formula; symmetry; functional; formation energy [eV per atom]
Nb4AlSnC2; P-6m2; r2SCAN+SOC; -0.6